[MACE-MPA-0 (machine-learned potential)] tetragonal Sn₅As₄P (1 0 0) (space group I4/mmm), 6.0 Å thick film (remark: doubtful: the cell's symmetry or starting geometry may have kept it from a lower structure): specific surface energy = 0.49 J/m^2
[HISS] Sc2RuZn4 (space group P4/nmm), (100) surface, 16.7 Å film (remark: doubtful: it includes the strain energy of another functional's geometry): specific surface energy = 1.53 J/m^2
[DFT (r2SCAN)] tetragonal CoAuSn₄ (1 0 1) (space group P4/mmm), 7.4 Å thick film: specific surface energy = 0.51 J/m^2
[r2SCAN+rVV10+SOC] orthorhombic Hf₂ZrIrN (1 1 0) (space group Cmcm), 12.4 Å thick film (remark: doubtful: it includes the strain energy of another functional's geometry): specific surface energy = 2.52 J/m^2
[DFT (r2SCAN)] In2PSb (space group Ima2), (100) surface, 10.9 Å film: specific surface energy = 0.49 J/m^2
[DFT (r2SCAN)] Ge2HfTiO6 (space group R3m), (11-20) surface, 11.2 Å film: specific surface energy = 0.72 J/m^2
[DFT (PBEsol)] orthorhombic MgCoAs (0 1 0) (space group Pnma), 5.9 Å thick film: specific surface energy = 1.27 J/m^2
[DFT (r2SCAN)] hexagonal Si₃C (112̄0) (space group P6̄m2), 5.1 Å thick film: specific surface energy = 0.80 J/m^2
[DFT (r2SCAN)] orthorhombic MgHf₅Ir₆ (0 0 1) (space group Immm), 6.5 Å thick film: specific surface energy = 2.16 J/m^2
[DFT (LDA)] hexagonal Sc₂ZrO (101̄0) (space group P6₃/mmc), 13.6 Å thick film (remark: doubtful: it includes the strain energy of another functional's geometry): specific surface energy = 1.85 J/m^2
[hybrid DFT (HSE06)] tetragonal RhAg₂Zn₅ (1 0 0) (space group I4/mmm), 3.9 Å thick film (remark: doubtful: it includes the strain energy of another functional's geometry): specific surface energy = 1.00 J/m^2
[DFT (r2SCAN)] orthorhombic perovskite barium hafnium sulfide (0 0 1), 6.9 Å thick film (remark: doubtful: it includes the strain energy of another functional's geometry): specific surface energy = 0.58 J/m^2
[SevenNet-0 (machine-learned potential)] monoclinic Hf₂NiSi₂ (0 1 0) (space group C2/m), 3.8 Å thick film: specific surface energy = 2.17 J/m^2
[MACE-MPA-0 (machine-learned potential)] trigonal Ho₂CF₂ (112̄0) (space group P3̄m1), 7.2 Å thick film: specific surface energy = 1.20 J/m^2
[r2SCAN+D3(BJ)+SOC] cubic Cs₃IrH₆ (1 1 0) (space group Fm3̄m), 12.7 Å thick film: specific surface energy = 0.41 J/m^2
[hybrid DFT (HSE06)] YAg2Al2 (space group P4/nmm), (110) surface, 8.5 Å film (remark: doubtful: it includes the strain energy of another functional's geometry): specific surface energy = 1.24 J/m^2
[WC] hexagonal LiBaP (112̄0) (space group P6̄m2), 4.4 Å thick film: specific surface energy = 0.63 J/m^2
[r2SCAN+rVV10+SOC] orthorhombic Ti₂NbAl₉ (0 0 1) (space group Immm), 5.7 Å thick film (remark: doubtful: it includes the strain energy of another functional's geometry): specific surface energy = 2.15 J/m^2
[DFT (LDA)] tetragonal Ag₈As (1 0 0) (space group I4/mmm), 8.7 Å thick film (remark: doubtful: it includes the strain energy of another functional's geometry): specific surface energy = 1.41 J/m^2
[WC] monoclinic VMo₄ (0 0 1) (space group C2/m), 10.7 Å thick film (remark: doubtful: it includes the strain energy of another functional's geometry): specific surface energy = 3.41 J/m^2
[hybrid DFT (HSE06)] Ba2MgAsSb (space group Cmc21), (100) surface, 4.7 Å film: specific surface energy = 0.51 J/m^2
[mBEEF] cubic Co₃Ni (1 1 1) (space group Pm3̄m), 8.0 Å thick film (remark: doubtful: it includes the strain energy of another functional's geometry): specific surface energy = 2.28 J/m^2
[DFT (r2SCAN)] tetragonal CaScSe₂ (1 1 0) (space group P4/mmm), 11.2 Å thick film: specific surface energy = 0.43 J/m^2
[PET-OMAD-S (machine-learned potential)] rhombohedral AgCu₈ (0001) (space group R3̄), 6.3 Å thick film: specific surface energy = 1.70 J/m^2